Computed values

With r2SCAN with spin–orbit coupling, we obtain for n-type carriers in chalcopyrite ZnSiAs2 (space group I-42d, No. 122) a (S²σ/τ)_max at T = 300 K of 18 ×10¹⁰ W/(m K² s), a (S²σ/τ)_max at T = 600 K of 62 ×10¹⁰ W/(m K² s) and a (S²σ/τ)_max at T = 900 K of 110 ×10¹⁰ W/(m K² s). Calculations on electrons in SrZr(BO3)2 (space group R-3) with HSE06 with spin–orbit coupling yield a (S²σ/τ)_max at T = 300 K of 19 ×10¹⁰ W/(m K² s), a (S²σ/τ)_max at T = 600 K of 26 ×10¹⁰ W/(m K² s) and a (S²σ/τ)_max at T = 900 K of 25 ×10¹⁰ W/(m K² s). With HSE06 with spin–orbit coupling, we obtain for p-type carriers in ordered GaAs0.875P0.125 (space group F-43m, No. 216) a peak τ-scaled power factor σS²/τ at 300 K under the constraint abs(S) ≥ 100 μV K⁻¹ of 5.9 ×10¹⁰ W/(m K² s) and a peak τ-scaled power factor σS²/τ at 600 K under the constraint abs(S) ≥ 100 μV K⁻¹ of 27 ×10¹⁰ W/(m K² s). With r2SCAN with spin–orbit coupling, we obtain for n-type carriers in ScYO3 (space group Imma, No. 74) a peak τ-scaled power factor σS²/τ at 300 K under the constraint abs(S) ≥ 100 μV K⁻¹ of 3.6 ×10¹⁰ W/(m K² s) and a peak τ-scaled power factor σS²/τ at 600 K under the constraint abs(S) ≥ 100 μV K⁻¹ of 16 ×10¹⁰ W/(m K² s). Calculations on p-type carriers in SC16 GaAs (space group Pa-3, No. 205) with r2SCAN with spin–orbit coupling (remark: The undoped crystal's own electrons and holes change the coefficient by 10 μV/K or more up to 10¹⁹ per cm³ at 300 K, up to 10¹⁹ at 600 K and up to 10²⁰ at 900 K, and the second set's often at heavier doping and lower temperature too. Those values, of which some even have their sign reversed, hang on the gap, and on giving electrons and holes the same relaxation time. r2SCAN can close a real gap) yield a (S²σ/τ)_max at T = 300 K of 4.6 ×10¹⁰ W/(m K² s), a (S²σ/τ)_max at T = 600 K of 16 ×10¹⁰ W/(m K² s) and a (S²σ/τ)_max at T = 900 K of 31 ×10¹⁰ W/(m K² s). With r2SCAN with spin–orbit coupling, we obtain for p-type carriers in YAs3O9 (space group Cc, No. 9) (remark: The holes are so heavy that they may hop rather than move in bands, which the calculation assumes) a (S²σ/τ)_max at T = 300 K of 6.2 ×10¹⁰ W/(m K² s), a (S²σ/τ)_max at T = 600 K of 5.7 ×10¹⁰ W/(m K² s) and a (S²σ/τ)_max at T = 900 K of 5.2 ×10¹⁰ W/(m K² s). Calculations on electrons in Bi2ZnTiO6 (space group Cm) with r2SCAN with spin–orbit coupling yield a peak τ-scaled power factor σS²/τ at 300 K under the constraint abs(S) ≥ 100 μV K⁻¹ of 2.7 ×10¹⁰ W/(m K² s) and a peak τ-scaled power factor σS²/τ at 600 K under the constraint abs(S) ≥ 100 μV K⁻¹ of 7.2 ×10¹⁰ W/(m K² s). With r2SCAN with spin–orbit coupling, we obtain for holes in Bi4Te5Se (space group C2/m) (remark: The undoped crystal's own electrons and holes change the coefficient by 10 μV/K or more up to 10²¹ per cm³ at 300 K, up to 10²¹ at 600 K and up to 10²¹ at 900 K, and the second set's often at heavier doping and lower temperature too. Those values, of which some even have their sign reversed, hang on the overlap, and on giving electrons and holes the same relaxation time. r2SCAN can close a real gap. HSE06 gives these bands no gap) a (S²σ/τ)_max at T = 300 K of 2.1 ×10¹⁰ W/(m K² s), a (S²σ/τ)_max at T = 600 K of 1.3 ×10¹⁰ W/(m K² s) and a (S²σ/τ)_max at T = 900 K of 0.0013 ×10¹⁰ W/(m K² s).